First-principles data

Si₂GeSn (space group P4̄m2, #115) (under biaxial strain of +1.2% in the (001) plane) was studied in GFN1-xTB (tight binding) (remark: without LO-TO splitting), where its highest zone-center phonon equals 347 cm⁻¹.
InAl₃O₆ (space group R3, #146) (under biaxial strain of +0.75% in the (101̄0) plane) was studied in PBEsol, where its volume equals 9.6 Å³ per atom.
Ga₄TeSe₃ (space group P3m1, #156) (ε_[0001] = +1%, uniaxial) was studied in PBE+D3(BJ), where its hole mass (harmonic mean over directions) equals 0.169 m_e.
Within LDA, MgCdZnO3 (space group P3m1) (+1% biaxial strain in the (11-20) plane) is found to have an electron effective mass of 0.20 electron masses.